First-principles data

- SiH₃CH₃* → CH₃* + SiH₃* on tetragonal MoSi₂(112) (Si-terminated) with 5.6 I/nm² preadsorbed, cell cross-section 1.24 nm^2: RPBE//rev-vdW-DF2 (remark: the surface itself rearranges; the barrier may be far too high, as the path may not begin at the reactant's lowest pose; the layer rearranges into a higher form than its reference, and a lower one may exist; the search may have missed a lower arrangement of the layer; the reactant is unbound in this method, so this means little) activation barrier relative to the adsorbed reactant 3.20 eV
- cleavage of the B–O bond in the borosilicate glass model cluster B(OH)₂–OSi(OH)₃ by aqueous F⁻, microsolvated by 2 extra waters, 1 mol/L etchant, associative route: DLPNO-CCSD(T)/CBS//B3LYP-D4 plus ωB97M-V/SMD solvation (remark: this method missed its lab check) maximum Gibbs energy rise from the reactants or any minimum to a later transition state at 25 °C 73.8 kJ/mol, log10 of the Eyring rate constant per bond (s⁻¹) at 25 °C and 1 M etchant -0.1
- surface reaction ZrBr₄* + SiH₃* → ZrBr₃* + SiH₃Br* on the Si-terminated ZrSi₂(021) surface (axes c < a < b): rev-vdW-DF2 (remark: this method puts whole depositions too far uphill) ΔE of reaction with adsorbates at infinite separation 0.80 eV
- the reaction Co(CH2CHCH2)(CO)3* → Co(CH2CHCH2)(CO)2* + CO* on Si-terminated CoSi2(111) precovered with 6.1 I per nm², 1.49 nm² cell: harmonic transition-state theory on optB88-vdW//rev-vdW-DF2 (remark: the same calculation in rev-vdW-DF2 missed its lab check on clean surfaces' barriers; the barrier may be far too high, as the path may not begin at the reactant's lowest pose; the layer rearranges into a higher form than its reference, and a lower one may exist; the search may have missed a lower arrangement of the layer; no saddle was found on the path; may be too fast, as any rise to the separated fragments isn't counted) log10 of the forward rate coefficient in s⁻¹ at 200 °C 0.2, log10 of the forward rate coefficient in s⁻¹ at 300 °C 2.4, log10 of the forward rate coefficient in s⁻¹ at 400 °C 4.0, log₁₀ of the reaction probability per gas-surface collision at 300 °C, without blocking by the layer -10.0
- clean Ir(100) surface after uptake of 3.4 I atoms/nm², reaction HI(g) → I(surface) + 1/2 H2(g), 1.18 nm^2 surface supercell: r²SCAN+rVV10 (remark: this method missed its lab check) integral reaction energy at this coverage, averaged from zero coverage -2.62 eV
- clean Al(111), reaction InMe3 → InMe2* + Me* (dissociative adsorption), periodic surface cell, 1.10 nm²: transition-state theory on rev-vdW-DF2//r²SCAN+rVV10 (remark: r2SCAN+rVV10 missed its lab check on barriers) base-10 logarithm of the per-site rate (s⁻¹, per free site) of barrier crossing from the gas at 1 Torr and 400 °C 4.3, log k (base 10, s⁻¹) referenced to the adsorbed state, T = 100 °C 11.5, log k (base 10, s⁻¹) referenced to the adsorbed state, T = 200 °C 11.7, log k (base 10, s⁻¹) referenced to the adsorbed state, T = 300 °C 11.8, log k (base 10, s⁻¹) referenced to the adsorbed state, T = 400 °C 11.9
- t-ZrO₂:Ga (P42/nmc) with 12.5% Ga on the cation sublattice and 3.12% charge-compensating V_O on the O sublattice, Zr₂₈Ga₄O₆₂ SQS supercell, one configuration, matched to the polar phase's (001) plane at 0% biaxial strain, own lowest-energy orientation: GGA-PBEsol (remark: not checked against measurements; the tetragonal cell is distorted, and is tetragonal only on average) calculated energy band gap (counting any defect levels) 3.73 eV
- the aqueous cleavage of the Ge-Si bond of GeH2(SiH3)-SiH3 (a cluster model of SiGe) by HF, no further explicit waters, etchant at 1 mol/L, direct path with no adduct: DLPNO-CCSD(T)/CBS//B3LYP-D4 plus ωB97M-V/SMD solvation (remark: this method missed its lab check) Gibbs free energy of the reactant complex relative to the separated reactants at 25 °C 23.0 kJ/mol, ΔG‡ relative to separated reactants (Ge-F forming, Ge-Si breaking, H transfer, 25 °C) 210.1 kJ/mol, Gibbs free energy change from the separated reactants to the product complex at 25 °C 2.8 kJ/mol
- amorphous oxide of Ga and Zn in the atomic ratio 2:1, Ga atom (bonded to 4 O at 1.82 to 1.88 Å) (the higher in coupling of 2 such), no defects, quench #6: LAK on r²SCAN geometries (remark: such values missed their lab check; a learned potential made the glass) ⁷¹Ga quadrupole coupling C_Q (eQV_zz/h) 17.5 MHz
- amorphous oxide of Ga and Zn in the atomic ratio 1:5, random O atom, defectless: r²SCAN with a full core hole (remark: such values missed their lab check; a learned potential made the glass) photon energy at which the O K-edge absorption cross-section rises to 0.25 Mb (mean of 56 sites, 1 eV broadening, calibrated on the experimental ZnO peak) 532.28 eV, photon energy at which the O K-edge absorption cross-section rises to 0.25 Mb (lowest of 56 sites, 1 eV broadening, calibrated on the experimental ZnO peak) 531.44 eV, maximum O K-edge absorption onset over 56 sites (cross-section threshold 0.25 Mb, 1 eV broadening, calibrated to the measured ZnO peak) 532.94 eV, 1σ spread in the O K-edge onset energy across 56 sites 0.30 eV, average O K-edge XAS onset for the 3 atoms with 2 Ga and 1 Zn nearest neighbors (σ_abs = 0.25 Mb, 1 eV broadening, calibrated against the measured peak of ZnO) 532.50 eV, average O K-edge XAS onset for the 6 atoms with 1 Ga and 2 Zn nearest neighbors (σ_abs = 0.25 Mb, 1 eV broadening, calibrated against the measured peak of ZnO) 532.19 eV
- gaseous SnCl4(NMe3), name: tetrachloro(trimethylamine)tin: binary-encounter-Bethe (BEB) theory on G0W0 levels//ωB97X-D3(BJ) (remark: not checked against measurements) rate coefficient for ionization by electron impact (Maxwell–Boltzmann distribution, k_BT_e = 2 eV) 5.2e-16 m³/s, rate coefficient for ionization by electron impact (Maxwell–Boltzmann distribution, k_BT_e = 3 eV) 5e-15 m³/s, rate coefficient for ionization by electron impact (Maxwell–Boltzmann distribution, k_BT_e = 5 eV) 3.6e-14 m³/s, rate coefficient for ionization by electron impact (Maxwell–Boltzmann distribution, k_BT_e = 10 eV) 2e-13 m³/s
- substitutional Sb on the Ta site in amorphous Ir₄₅Ta₅₅, site-averaged: RPBE on r²SCAN geometries (remark: the same calculation in r2SCAN missed its lab check; a learned potential made the glass; only 2 sites gave a value; sites were chosen for an easy hop of the host's atom) vacancy-hop activation energy relative to Ta self-diffusion (migration barrier difference minus binding energy) -0.88 eV
- tantalum carbide (Fm3̄m), shear plane (001), shear direction [110], remaining stresses zero: r²SCAN Ta-C bond length (most elongated bond of this type) under a shear strain of 17.5% 2.288 Å
- B/Gd co-doped zinc-blende AlN (4.17% B and 4.17% Gd, as fractions of cation sites), relaxed lattice parameters and positions (zero stress), one Al₄₄B₂Gd₂N₄₈ SQS, no configurational averaging: GGA-PBEsol (remark: not checked against measurements) a lattice parameter 4.384 Å
- substitutional N on an O site with added H near the amorphous SiO₂/amorphous InGaZnO₄ interface, 6.5 Å deep in a-InGaZnO₄, measured from interface 1: r²SCAN (remark: one site in one model; a metastable level in HSE06; the glass itself may hold the carrier; the same calculation in HSE06 missed its lab check) +1/0 trap level above the valence band edge of amorphous InGaZnO₄ 0.22 eV
- hydroxylated monoclinic HfO2(-111), with 2.3 terminal OH and 2.3 bridging OH per nm², reaction O-H* + SnBr4 → O-SnBr3* + HBr (first ligand exchange), 1.31 nm² cell: r²SCAN+rVV10 d(Sn–O) of the new bond in the product 2.08 Å
- amorphous oxide of In and Zn in the atomic ratio 2:1, O atom (bonded to 3 In and 1 Zn at 2.13 to 2.30 Å), no defects, quench #3: LAK on r²SCAN geometries (remark: such values missed their lab check; a learned potential made the glass) ¹⁷O quadrupole coupling C_Q (eQV_zz/h) 2.43 MHz
- 4H-silicon carbide, Mg-O pair (Mg_Si–O_C), lowest-energy structure taken separately for each charge: DD-r²SCAN (remark: not checked against measurements) P_min (q = -1, EF at VBM), lowest principal value of the elastic dipole tensor Pij (P > 0 for expansion) 5.4 eV, middle of the three eigenvalues of the elastic dipole P, charge state q = -1, Fermi level pinned at the VBM, P > 0 for expansion 8.4 eV, largest elastic dipole eigenvalue at charge -1, Fermi energy at the valence-band maximum (positive if the lattice expands) 17.9 eV
- adsorbate-free monoclinic ZrO₂(1̄11) surface, ordered monolayer of the carboxylic acid C13H23F3O2 (R-COOH → RCOO* + H*, R = 12,12,12-trifluorododecyl, H* on a surface anion): r²SCAN+rVV10 on rev-vdW-DF2 geometries (remark: this kind of calculation missed its lab check) optimal packing density in terms of energy per molecule, comparing 2.25 and 4.51 2.25 molecules/nm²
- α-cristobalite SiO2(101) with 4.9 single silanols per nm², band of the scissor of SiH2 bonded to N and O (one mode per cell) at the reacting site after the step O-SiMe3* + SiH2(NEt2)2 → O-SiH2(NEt2)* + SiMe3(NEt2) (earlier: SiMe3(NMe2) binds at O-H and loses NMe2 as HNMe2), 1.6 nm² cell: GGA-PBEsol (remark: not checked against measurements; the product may have lower forms; rough, from few k-points) in-plane IR intensity per cell (x + y) 37 km/mol
- a single Sn adatom on monolayer WS2: GGA-PBEsol (remark: the same calculation in r2SCAN+rVV10 missed its lab check on metal adatoms) adatom adsorption energy, E_ads = E(slab+atom) − E(slab) − E(atom) -1.022 eV
- monolayer MoSe2, etch step ClF3(g) → ClF2 (near the surface, with no covalent bond to it) + F (on 1 Se), where the ClF2 is held as an anion (ClF3 breaking its Cl-F bond), supercell cross-section 1.51 nm²: transition-state theory on rev-vdW-DF2//r²SCAN+rVV10 (remark: not checked against measurements) log10 reaction rate (s⁻¹ per free site, from gas, 1 Torr, 600 °C) 4.3, decadic logarithm of the barrier-crossing rate constant in s⁻¹ from the adsorbed state at 25 °C 10.8, decadic logarithm of the barrier-crossing rate constant in s⁻¹ from the adsorbed state at 250 °C 11.6, decadic logarithm of the barrier-crossing rate constant in s⁻¹ from the adsorbed state at 600 °C 12.1
- amorphous oxide of Ga and Zn in the atomic ratio 1:2, Ga atom (bonded to 4 O; 3.81 Å from the defect) at an O vacancy (charge +2; the missing O was bonded to 1 Ga and 2 Zn; nearest metals Zn at 2.1 Å, Zn at 2.1 Å, Ga at 2.5 Å, Zn at 2.9 Å and Zn at 3.3 Å): LAK on r²SCAN geometries (remark: such values missed their lab check; a learned potential made the glass; includes a lasting rearrangement of the glass) ⁷¹Ga quadrupole coupling C_Q (eQV_zz/h) 10.9 MHz
- Cl/Ag(110) (single adatom): r²SCAN+rVV10 nearest Ag neighbor distance at the minimum-energy binding site 2.78 Å, adsorption height at the most stable site, measured from the clean surface's topmost atom 1.46 Å, Bader charge at the most stable site -0.60 e, absolute value of the Hirshfeld-projected spin moment on the adatom, most stable site 0.00 Bohr magnetons
- In on Al's site near the interface of Al2O3 on As-terminated In0.5Ga0.5As(001), 1.3 Å into the amorphous Al2O3 from interface 1, the upper As-terminated (001) face of In0.5Ga0.5As against Al2O3, at a site bonded to 4 O: HSE (remark: one site in one model; shallow levels aren't counted) stable charge state q for EF anywhere in the In₀.₅Ga₀.₅As band gap 0.00 e
- bare Ga₂O₃(010) in its β phase, ordered monolayer of the thiol C8H18S (R-SH → RS* + H*, R = octyl, H* on a surface anion), 1.46 molecules per square nanometre, with 1 in the computational cell: rev-vdW-DF2 gauche defect count of the molecular tails 0 per cell, ⟨N_bonds⟩ (molecule–surface) 2 per molecule, average S(molecule)–Ga(surface) bond distance 2.39 Å
- bilayer of GaSe-type Ga2SeTe (Se-Ga-Ga-Te from the bottom) on GaSe-type Ga2SeTe (Te-Ga-Ga-Se from the bottom) in AbbA AccA stacking, anion positions in capital letters, lowest atomic plane first: LDA (remark: not checked against measurements) energy vs. the AbbA BaaB stacking 66.90 meV per unit cell, d_int (distance between the layers' facing atomic planes) 3.844 Å
- amorphous phase of In-Ga-Zn-O with 1:3:6 cation stoichiometry, In atom (neighbours O at 2.03, 2.06, 2.10 and 2.13 Å; nearest metal Zn at 2.96 Å; 4.64 Å from the defect) at an O vacancy holding one H (charge 0; as H on metal; the missing O was bonded to 1 Ga and 3 Zn; nearest metals Zn at 1.6 Å, Ga at 1.8 Å, Zn at 2.2 Å, Zn at 2.7 Å and Zn at 3.5 Å): LAK on r²SCAN geometries (remark: not checked against measurements; a learned potential made the glass; the isotropic part lacks core polarization; this form is never the stable one in HSE06) isotropic hyperfine interaction with the indium-115 nucleus 178 MHz, ¹¹⁵In hyperfine interaction along the principal axis of weakest coupling 174 MHz, intermediate-magnitude principal value of the ¹¹⁵In hyperfine tensor 175 MHz, principal ¹¹⁵In hyperfine coupling constant of greatest magnitude 185 MHz
- amorphous phase of In-Ga-Zn-O with 1:4:1 cation stoichiometry, O atom (bonded to 1 In and 3 Ga at 1.92 to 2.20 Å), no defects, quench #7: LAK on r²SCAN geometries (remark: such values missed their lab check; a learned potential made the glass) ¹⁷O quadrupole coupling C_Q (eQV_zz/h) 2.27 MHz
- titanium trialuminide (I4/mmm), V_Al–Br complex, symmetry-distinct Al site of lowest energy, 4 Br–Ti and 8 Br–Al contacts: r²SCAN Bader charge on Br -1.02 e, Bader atomic volume of bromine 21.0 Å3
- amorphous oxide of In and Zn in the atomic ratio 1:1, O atom (of a hydroxyl; neighbours Zn at 1.90 Å (which has 4 O), Zn at 2.03 Å (4 O), In at 2.35 Å (5 O); H at 1.002 Å; 1.0 Å from the defect) at interstitial H (charge +1; as a hydroxyl; nearest metals Zn at 2.5 Å, Zn at 2.5 Å, In at 2.7 Å, In at 3.0 Å and In at 3.0 Å): r²SCAN ΔSCF (remark: a learned potential made the glass; without the cell's charged background, about 0.2 eV higher per unit of positive charge) XPS chemical shift ΔEb of the O 1s level relative to its mean in the defect-free film 1.81 eV
- slab model of the tetragonal HfO₂ (101) surface (P42/nmc, free-standing, 6 cation layers), orientation given for a 3.6 × 3.6 × 5.2 Å bulk cell, uncapped, indium doping in the outermost cation plane, 2 In in place of Hf with 1 oxygen vacancy per 45 Å² cell: PBEsol on r²SCAN+rVV10 geometries (remark: the same calculation in r2SCAN+rVV10 missed its lab check; includes the doped film's leaving its phase; the doped film is only metastable with the dopants in the middle; includes a rearrangement of a face with the dopants in the middle) energy change on moving In from the film's middle to the site, negative if favorable -1.030 eV per In